crystal & case & method & remark & result \\
\hline
thermal ALD of molybdenum on Mo(110) with Mo(C6H6)(CO)3 as the precursor, followed by HI and then H2 & doses: 10 Pa for 2 s then 100 Pa for 10 s then 100 Pa for 10 s, with 5 s purges & a mean-field microkinetic model on RPBE//rev-vdW-DF2 (worse than guessing on published processes) & this model missed its lab check; the model has no sink for the precursor's carbon, so any that stays limits growth; self-limited growth, with solid Mo2C favoured; growth that counts as self-limited may still rise with the dose & net areal density of Mo atoms added per cycle at 200 °C 19 atoms/nm² \\
thermal ALD cycle Mo(C6H6)2 → purge → Si2Cl6 → purge → H2 → purge for MoSi2 on Si-terminated MoSi2(112) of the tetragonal phase & doses: 10 Pa for 2 s then 100 Pa for 10 s then 100 Pa for 10 s, with 5 s purges & a mean-field microkinetic model on RPBE//rev-vdW-DF2 (worse than guessing on published processes) & this model missed its lab check; the model has no sink for the precursor's carbon, so any that stays limits growth; some by-products' volatility is assumed; no growth of MoSi2; that may be false, as this functional puts deposition too far uphill & net areal density of Mo atoms added per cycle at 100 °C 0.00 atoms/nm²; net areal density of Si atoms added per cycle at 100 °C 0.00 atoms/nm²; net areal density of Mo atoms added per cycle at 200 °C 0.00 atoms/nm²; net areal density of Si atoms added per cycle at 200 °C 0.00 atoms/nm²; net areal density of Mo atoms added per cycle at 300 °C 0.00 atoms/nm²; net areal density of Si atoms added per cycle at 300 °C 0.00 atoms/nm² \\
thermal ALD cycle Mo(PF3)6 → purge → SiH3CH3 → purge for Mo3Si on the Si-terminated (110) surface of Mo3Si & doses: 10 Pa for 2 s then 100 Pa for 10 s, with 5 s purges & a mean-field microkinetic model on RPBE//rev-vdW-DF2 (worse than guessing on published processes) & this model missed its lab check; saturation is unsure, as dense layers rebuild the surface; no growth of Mo3Si, with solid C favoured; that may be false, as this functional puts deposition too far uphill & net areal density of Mo atoms added per cycle at 300 °C 0.00 atoms/nm²; net areal density of Si atoms added per cycle at 300 °C 0.00 atoms/nm²; net areal density of Mo atoms added per cycle at 400 °C 0.00 atoms/nm²; net areal density of Si atoms added per cycle at 400 °C 0.00 atoms/nm² \\